DFT results

| Crystal | Symmetry | System | Theory | Result |
|---|---|---|---|---|
| Sc6Al2N | No. 225 | - | r²SCAN | volume 19 Å^3/atom |
| SrLaAl | P63/mmc | (10-12) surface | r²SCAN | WF 2.9 eV |
| Na3AlAs2 | No. 72 | - | r²SCAN | E_f -0.7 eV atom⁻¹ |
| YZr2N3 | No. 164 | - | LDA | K0 249 GPa |